{"formula": "Si with 3×10¹³ cm⁻³ Ga at +0.32% strain", "xc": "effective-mass theory with HSE06 parameters and dopant level", "remark": "the next with an even envelope", "energy splitting to the next level [meV]": 23.2}